With BEEF-vdW, we obtain for the (110) surface of PdCuZnAl (space group F-43m) (6.3 Å film) (remark: doubtful: the k-mesh, or the interpolation on it, may be too coarse) a workfunction of 4.87 eV.
With r²SCAN+SOC, we obtain for a neutral Ir vacancy (site 3 of 3) in MgMo4Ir5 (space group P4/mmm) (40-atom cell, from the pure elements) (remark: doubtful: it includes the strain energy of another functional's geometry) a defect formation energy of 3.38 eV.